{"compound": "monoclinic VTi10Sb5", "space_group": "#5", "system": "neutral vanadium-on-Sb antisite defect (next to 10 Ti), cell size N_atoms = 32", "method": "HSE06", "average DOS within approximately ±0.4 eV of the Fermi level [states/eV per atom]": 0.625}
{"compound": "orthorhombic TiZr2N", "space_group": "#71", "method": "HSE06", "average DOS within approximately ±0.4 eV of the Fermi level [states/eV per atom]": 0.451}
{"compound": "trigonal TaSi2", "space_group": "#151", "method": "LAK", "average DOS within approximately ±0.4 eV of the Fermi level [states/eV per atom]": 0.276}
{"compound": "trigonal Al3NiPtCoZr3", "space_group": "#143", "system": "neutral native Co interstitial, cell size N_atoms = 27", "method": "optB88-vdW", "remark": "doubtful: the average over energy may be far from the value at the Fermi level itself, and can even change the other way", "average DOS within approximately ±0.4 eV of the Fermi level [states/eV per atom]": 0.573}